step in which adsorbed Ir(CH2CHCH2)2 and adsorbed O react to give adsorbed Ir(CH2CHCH2) and adsorbed CH2CH(CH2)O on Ir(100) by r2SCAN+rVV10//rev-vdW-DF2 (remark: the same calculation in rev-vdW-DF2 missed its lab check; only an estimate, as no saddle converged) -> activation energy Ea (reference: reactants adsorbed separately) 3.16 eV
the reaction HCOOH* + Cl* → HCOO* + HCl* on Ru(0001) precovered with 5.9 Cl per nm², 1.02 nm² cell by rev-vdW-DF2 (remark: this method missed its lab check on clean surfaces' barriers; the saddle is mainly another motion than the bond's breaking) -> activation energy Ea (reference: reactants adsorbed separately) 0.88 eV, transition-state energy relative to the separately adsorbed products 0.57 eV, transition-state energy relative to that on the clean surface, both referenced to the gas phase 0.57 eV